{"compound": "a free-standing (111) film of 5 cation layers cut from polar orthorhombic (Pca21) HfO2", "system": "polar axis c, with 3 NH3 taken up on each face per 45 Å² cell", "method": "r²SCAN+rVV10", "remark": "not checked against measurements", "bulk-normalized polar displacement at the slab center (component along the bulk polarization) [%]": 80, "magnitude of the in-plane cation–anion polar displacement at the film center [Å]": 0.232, "out-of-plane cation displacement relative to the anions at the slab centre (towards the positive face) [Å]": 0.074}
{"compound": "vacuum-separated ZrO2 (010) slab containing 6 cation planes and constructed from the non-centrosymmetric orthorhombic structure (space group Pca2_1)", "system": "polar axis: c, substitution: 3 O → 2 N, substitutions per face per cell: 1, cell area: 27 Å²", "method": "r²SCAN+rVV10", "remark": "not checked against measurements", "bulk-normalized polar displacement at the slab center (component along the bulk polarization) [%]": 124, "magnitude of the in-plane cation–anion polar displacement at the film center [Å]": 0.359, "magnitude of the out-of-plane cation off-centering relative to the anions at the slab center [Å]": 0.000}
{"compound": "vacuum-separated Hf0.5Zr0.5O2 (011) slab containing 8 cation planes and constructed from the non-centrosymmetric orthorhombic structure (space group Pca2_1)", "system": "polar axis c, Hf and Zr in alternate planes, at -1.5% biaxial strain, with 1 × (OH⁻ added on the positive face and H⁺ added on the negative face) per 36 Å² cell", "method": "r²SCAN+rVV10", "remark": "not checked against measurements", "bulk-normalized polar displacement at the slab center (component along the bulk polarization) [%]": 105, "magnitude of the in-plane cation–anion polar displacement at the film center [Å]": 0.214, "out-of-plane cation displacement relative to the anions at the slab centre (towards the positive face) [Å]": 0.226}
{"compound": "a free-standing (0001) film of 6 cation layers cut from wurtzite (P63mc) AlN", "system": "2×2 cell, with 3 × (NH2⁻ added on the positive face and H⁺ added on the negative face) per 33 Å² cell", "method": "r²SCAN+rVV10", "remark": "not checked against measurements", "bulk-normalized polar displacement at the slab center (component along the bulk polarization) [%]": 104, "magnitude of the in-plane cation–anion polar displacement at the film center [Å]": 0.000, "out-of-plane cation displacement relative to the anions at the slab centre (towards the positive face) [Å]": 0.613}